## the gas-phase reaction HfCl4(OMe2) → HfCl4 + Me2O
a collision-limit estimate on r2SCAN-D4//PBE0-D3(BJ) results
remark: not checked against measurements
log10 of an upper bound on the high-pressure rate constant in s⁻¹ (200 °C): 10.4
log10 of an upper bound on the high-pressure rate constant in s⁻¹ (300 °C): 11.7
log10 of an upper bound on the high-pressure rate constant in s⁻¹ (400 °C): 12.5

## gas-phase reaction ZrCl3(iPr-amd) → ZrCl3 + iPr-amd, iPr-amd: N,N'-diisopropylacetamidinato
a collision-limit estimate on r2SCAN-D4//PBE0-D3(BJ) results
remark: not checked against measurements
log10 of an upper bound on the high-pressure rate constant in s⁻¹ (200 °C): -28.5
log10 of an upper bound on the high-pressure rate constant in s⁻¹ (300 °C): -20.0
log10 of an upper bound on the high-pressure rate constant in s⁻¹ (400 °C): -14.1

## gas-phase reaction YCp3(OMe2) → YCp3 + Me2O
a collision-limit estimate on r2SCAN-D4//PBE0-D3(BJ) results
remark: not checked against measurements
log10 of an upper bound on the high-pressure rate constant in s⁻¹ (200 °C): 12.5

## gas-phase reaction [Al(iPr)3]2 → 2 Al(iPr)3
a collision-limit estimate on PBE0-D3(BJ) results
remark: not checked against measurements
log10 of an upper bound on the high-pressure rate constant in s⁻¹ (200 °C): 12.9

## gas-phase reaction BH3(NHMe2) → BH3 + HNMe2
a collision-limit estimate on r2SCAN-D4//PBE0-D3(BJ) results
remark: not checked against measurements
log10 of an upper bound on the high-pressure rate constant in s⁻¹ (200 °C): 0.6
log10 of an upper bound on the high-pressure rate constant in s⁻¹ (300 °C): 3.6
log10 of an upper bound on the high-pressure rate constant in s⁻¹ (400 °C): 5.8

## gas-phase reaction PCl2(NHtBu) → PCl2 + NHtBu
a collision-limit estimate on r2SCAN-D4//PBE0-D3(BJ) results
remark: not checked against measurements
log10 of an upper bound on the high-pressure rate constant in s⁻¹ (200 °C): -12.8
log10 of an upper bound on the high-pressure rate constant in s⁻¹ (300 °C): -7.1
log10 of an upper bound on the high-pressure rate constant in s⁻¹ (400 °C): -3.1

## gas-phase reaction TiF4(SMe2) → TiF4 + Me2S
a collision-limit estimate on r2SCAN-D4//PBE0-D3(BJ) results
remark: not checked against measurements
log10 of an upper bound on the high-pressure rate constant in s⁻¹ (200 °C): 11.4
log10 of an upper bound on the high-pressure rate constant in s⁻¹ (300 °C): 12.4

## the gas-phase reaction WCl(NH2)5 → W(NH2)5 + Cl
a collision-limit estimate on ωB97M(2)//PBE0-D3(BJ) results
remark: not checked against measurements
log10 of an upper bound on the high-pressure rate constant in s⁻¹ (200 °C): -12.5
log10 of an upper bound on the high-pressure rate constant in s⁻¹ (300 °C): -7.3
log10 of an upper bound on the high-pressure rate constant in s⁻¹ (400 °C): -3.5

## gas-phase reaction BiCl2(NH2) → BiCl2 + NH2
a collision-limit estimate on r2SCAN-D4//PBE0-D3(BJ) results
remark: not checked against measurements
log10 of an upper bound on the high-pressure rate constant in s⁻¹ (200 °C): -7.0
log10 of an upper bound on the high-pressure rate constant in s⁻¹ (300 °C): -2.7
log10 of an upper bound on the high-pressure rate constant in s⁻¹ (400 °C): 0.3

## the gas-phase reaction Ti(OMe)4(NMe3) → Ti(OMe)4 + NMe3
a collision-limit estimate on ωB97M-V//PBE0-D3(BJ) results
remark: not checked against measurements; at the collision or kT/h limit
log10 of an upper bound on the high-pressure rate constant in s⁻¹ (300 °C): 13.1

## gas-phase reaction Sn(OH) → Sn + OH
a collision-limit estimate on CCSD(T)//PBE0-D3(BJ) results
remark: not checked against measurements; spin-orbit coupling is treated only roughly
log10 of an upper bound on the high-pressure rate constant in s⁻¹ (200 °C): -22.9
log10 of an upper bound on the high-pressure rate constant in s⁻¹ (300 °C): -16.3
log10 of an upper bound on the high-pressure rate constant in s⁻¹ (400 °C): -11.7

## gas-phase reaction HfCl3(acac) → HfCl3 + acac, acac: acetylacetonato
a collision-limit estimate on r2SCAN-D4//PBE0-D3(BJ) results
remark: not checked against measurements
log10 of an upper bound on the high-pressure rate constant in s⁻¹ (200 °C): -37.2
log10 of an upper bound on the high-pressure rate constant in s⁻¹ (300 °C): -27.2
log10 of an upper bound on the high-pressure rate constant in s⁻¹ (400 °C): -20.2